Simulation summary

## K2 Pu1 S3 (C2/m)
r2SCAN+rVV10 results
volume: 27.1 Å3/atom

## Cs1 Mg1 Se3 U1 (P2<sub>1</sub>/m)
r2SCAN+rVV10 results
volume: 33.9 Å3/atom